DFT results

| formula | symmetry | case | method | remark | computed E_gap [eV] |
|---|---|---|---|---|---|
| MgCdHg8S8Se2 | C2, monoclinic | - | PBEsol+D3 | - | 0.0 |
| hexagonal Laves phase Be2Re(10-10) surface | - | 11.3 Å thin film | DFT-HSE06 | - | 0.0 |
| PdSnS4 | P2/m, monoclinic | isolated sheet, 1 ML | HSE12s | - | 1.7 |
| Y4CuIn | P21/m | - | HISS | - | 0.0 |
| Nb3W | R-3m | (0001) surface, 3.7 Å film | DFT-HSE06 | - | 0.0 |
| La6Ga2BC | Cm, monoclinic | - | DFT-r2SCAN | - | 0.0 |
| Zr2TiGeO8(010) surface | Cmmm, orthorhombic | 10.0 Å thin film | DFT-HSE06 | - | 2.5 |
| Ca2BiSb(11-20) surface | R3m, rhombohedral | 7.3 Å thin film | r²SCAN+SOC | doubtful: the gap is so narrow that the bands may be crossed or inverted | 0.1 |
| Ti4AlGeN2(11-20) surface | P-6m2, hexagonal | 6.0 Å thin film | HISS | - | 0.0 |
| TiPtSe4 | C2/m, monoclinic | - | optB86b-vdW | - | 0.2 |
| Sr2LaAg6 | P6/mmm, hexagonal | - | DFT-HSE06 | - | 0.0 |
| Sc2CrO6 | I-42m | - | DFT-HSE06 | - | 3.2 |